* diamond cubic silicon in No. 227, substitutional Y atom (YSi), charge +1, Y relaxed off the site: HSE (remark: rough, as its electronic state depends on the k-points) smallest eigenvalue of the on-site force-constant matrix of Y 4.6 eV/Å², middle eigenvalue of the on-site force-constant matrix of Y 7.4 eV/Å², Y self-force constant along the stiffest principal axis 13.1 eV/Å²
* ZnInGaO4 in R3m, Y on In's site, ordered model, neutral: r²SCAN smallest eigenvalue of the on-site force-constant matrix of Y 8.8 eV/Å², middle eigenvalue of the on-site force-constant matrix of Y 18.2 eV/Å², Y self-force constant along the stiffest principal axis 18.2 eV/Å²
* alpha-Ga2O3 in R-3c, Y on Ga's site, neutral: GGA-PBEsol smallest eigenvalue of the on-site force-constant matrix of Y 14.7 eV/Å², middle eigenvalue of the on-site force-constant matrix of Y 23.3 eV/Å², Y self-force constant along the stiffest principal axis 23.3 eV/Å²
* diamond (carbon), substitutional Y atom (YC), neutral, 1 unpaired electron: r²SCAN (remark: rough, as a distortion around the defect is nearly unstable) smallest eigenvalue of the on-site force-constant matrix of Y 19.4 eV/Å², middle eigenvalue of the on-site force-constant matrix of Y 34.3 eV/Å², Y self-force constant along the stiffest principal axis 50.3 eV/Å²